Computed values

1. A-type Y2O3 (P-3m1), Y interstitial (Y_{i}), in the growth that favours it most: r2SCAN with HSE06 band edges defect formation energy ΔHD,q (q = +3, EF = EV) -7.58 eV, defect formation energy ΔHD,q (q = +2, EF = EV) -3.26 eV, defect formation energy ΔHD,q (q = +1, EF = EV) 1.21 eV, defect formation energy ΔHD,q (q = 0, EF = EV) 6.24 eV, defect formation energy ΔHD,q (q = -1, EF = EV) 11.82 eV
2. ordered Ga0.5Al0.5N (Pmc21), Al-site Si (Si_{Al}), in the growth that favours it most: r2SCAN with HSE06 band edges defect formation energy ΔHD,q (q = +1, EF = EV) -2.56 eV, defect formation energy ΔHD,q (q = 0, EF = EV) 1.77 eV
3. MgGeAs2 (I-42d), Al on Mg's site, in the growth that favours it most: r2SCAN with HSE06 band edges (remark: further charges may be stable) defect formation energy ΔHD,q (q = +1, EF = EV) -0.30 eV, defect formation energy ΔHD,q (q = -1, EF = EV) 3.16 eV
4. delafossite LaCuO2 (R-3m), F on O's site, in the growth that favours it most: r2SCAN with HSE06 band edges defect formation energy ΔHD,q (q = +1, EF = EV) -0.05 eV, defect formation energy ΔHD,q (q = 0, EF = EV) 2.71 eV, defect formation energy ΔHD,q (q = -1, EF = EV) 5.47 eV
5. Rb2TbYO4 (rubidium terbium yttrium oxide) (P-3m1), O-site F (F_{O}), site 2d at 1/3 2/3 0.91, in the growth that favours it most: r2SCAN with HSE06 band edges (remark: further charges may be stable) defect formation energy ΔHD,q (q = +1, EF = EV) -2.58 eV
6. PbSnTe2 (lead tin telluride) (R3m), Pb vacancy defect (Vac_{Pb}), in the growth that favours it most: r2SCAN+rVV10 with HSE06 band edges defect formation energy ΔHD,q (q = 0, EF = EV) 0.08 eV, defect formation energy ΔHD,q (q = -1, EF = EV) 0.09 eV, defect formation energy ΔHD,q (q = -2, EF = EV) 0.11 eV
7. Cu3PSe3S (Cm), Se vacancy, site 4b at 0.14 0.26 0.26, in the growth that favours it most: r2SCAN with HSE06 band edges (remark: further charges may be stable) defect formation energy ΔHD,q (q = 0, EF = EV) 1.15 eV
8. HfSiO4 (I41/amd), Cl on O's site, in the growth that favours it most: r2SCAN with HSE06 band edges defect formation energy ΔHD,q (q = +1, EF = EV) -1.11 eV, defect formation energy ΔHD,q (q = 0, EF = EV) 4.20 eV, defect formation energy ΔHD,q (q = -1, EF = EV) 8.96 eV